First-principles data

Crystal, Space group, Case, Theory, Remark, Magnetic moment [μB/atom]
TaMoFe4, -, "(10-10)-oriented film, approx. thickness 8 Å, Co instead of the outermost Fe", r2SCAN meta-GGA, doubtful, 1.4
CrPd3Pt, Cm, -, DFT (PBEsol), -, 0.5
MgMnGe (100) surface, P4/nmm, 9.6 Å thick, optB86b-vdW, -, 0.7
Mn3ReO6, P21/c, "(010) surface, 5.2 Å film", r2SCAN+rVV10, not the ground state, 1.4
PuTe, Fm-3m, "(110) surface, 6.5 Å film", mBEEF, -, 3.0
BaIrSbO6 (11-20) surface, P312, 10.6 Å thick, r2SCAN meta-GGA, -, 0.1
NbMn2S6, C2/m, "sheet, 1 layer", rVV10, -, 0.6
CoNi2, -, "(001)-oriented film, film thickness ~12 Å, {111}-oriented with respect to the parent cubic axes, Pt in place of the outermost Ni", HSE06 hybrid DFT, -, 1.0
RuNi5 (010) surface, Pmmn, 11.2 Å thick, HSE06 hybrid DFT, -, 1.1
Cu2AgNi3O6, C2/m, -, r2SCAN meta-GGA, -, 0.2
ZnMoF6, C2/m, "ultrathin sheet, 1-layer-thick film", HLE17, -, 0.2
YbFe2, P63/mmc, -, r2SCAN meta-GGA, 4f moments left out, 1.5
Ca4MnCu5Ni2As8, I-42m, -, r2SCAN meta-GGA, -, 0.1
Cs2RuF2I4, I4/mmm, -, r2SCAN meta-GGA, -, 0.2
Pd8NiPt3, P1, -, r2SCAN meta-GGA, -, 0.4
Mn4FePtNi4, P4mm, -, r2SCAN meta-GGA, -, 2.2
Ti2CrRh (110) surface, P4/mmm, 6.4 Å thick, r2SCAN+rVV10, -, 0.6
CrP4 (001) surface, C2/c, 7.9 Å thick, DFT (PBEsol), doubtful, 0.1
perovskite CaCrO3 (001) surface, -, 10.5 Å thick, r2SCAN+rVV10, not the ground state, 0.4
Fe2CoPt3 (010) surface, Cmmm, 17.0 Å thick, DFT (PBEsol), -, 1.5
V2Ni3PtSi6, Fmm2, -, DFT (PBEsol), -, 0.0
Ta2Co3Au2 (0001) surface, R-3m, 6.6 Å thick, BEEF-vdW, -, 0.3
Cs2IrClBr5 (100) surface, I4mm, 7.4 Å thick, r2SCAN+D3(BJ)-ATM, -, 0.1
Cr2Fe, Fmmm, -, HSE06 hybrid DFT, -, 0.7
Fe7Co (110) surface, Fmmm, 4.0 Å thick, r2SCAN meta-GGA, -, 2.8
Y2MnAsO8, I-4m2, -, HSE06 hybrid DFT, -, 0.2
Fe2CoPd3 (110) surface, P4/mmm, 7.5 Å thick, r2SCAN meta-GGA, -, 1.6
HfVO4, -, "(001)-oriented film, ~10 Å thick ({110} of the parent tetragonal lattice), outermost O replaced by S", HISS, "doubtful: the k-mesh, or the interpolation on it, may be too coarse", 0.2
Mn4AlSnC2 (11-20) surface, P-6m2, 7.3 Å thick, DFT (PBEsol), not the ground state, 1.0
Sn2MnTe4, C2/m, -, HSE12, -, 0.6
PrNiON, Pmmm, -, vdW-DF2, -, 0.4
Fe3CoNi, R3m, -, r2SCAN meta-GGA, not the ground state, 2.1